LDA run on Cs3YBr6 (space group Fm-3m, cubic), at 3 GPa (remark: doubtful: the result may have an error that comes from the set-up or the analysis) finished: effective mass of electrons = 0.55 mₑ
r²SCAN run on Cu2S (space group Pn-3m, cubic) finished: effective mass of electrons = 0.23 mₑ
PBEsol run on K2TaNbO6 (space group Amm2) finished: effective mass of electrons = 0.45 mₑ
PBE+D3(BJ) run on GeSi3O8 (space group C2/m), +3% biaxial strain in the (100) plane finished: effective mass of electrons = 0.37 mₑ